First-principles data

We ran DFT-PBEsol on WTa3CN3 (Pm) and found that its formation energy is -1.01 eV/atom. When ordered Sc0.5Ga0.5N (R-3m) (+2% axial strain in the [0001] direction) is calculated with DFT-HSE06, the calculated band gap is 2.60 eV. We ran DFT-PBEsol on V3NbC2N2 (Pmm2) and found that its density of states within about 0.2 eV of the Fermi level is 0.663 states/eV per atom, its spin polarisation near the Fermi level is 1.77 %, its shear modulus (Hill average) is 186.1 GPa, its Young's modulus (Hill average) is 467.1 GPa, its largest spin moment on one atom is 0.071 μB and its Poisson's ratio (Hill average) is 0.255. When CoAgCuBr4 (I-4) (+1.5% axial strain in the [110] direction) is calculated with DFT-r2SCAN, the lowest optical phonon at the zone centre (negative if imaginary) is 34.99 cm⁻¹. We ran r2SCAN+D3(BJ) on AgAuBr2Cl2 (P-1) (-4.5% biaxial strain in the (001) plane) and found that its longest distance from Au to its first shell of neighbours is 2.458 Å and its strain normal to the (001) plane is 5.074 %. We ran HISS on TiCoNiAl (Pmmm) and found that its density of states within about 0.2 eV of the Fermi level is 0.409 states/eV per atom and its mean Fermi velocity is 5.131 10⁵ m/s. When Be4CsP3 (P4/mmm) is calculated with PET-OMat-S (machine-learned potential), the lowest optical phonon at the zone centre (negative if imaginary) is 61.46 cm⁻¹. We ran MS-B86bl on InGa3Sb4 (Amm2) (remark: doubtful: it includes the strain energy of another functional's geometry) and found that its formation energy is -0.11 eV/atom.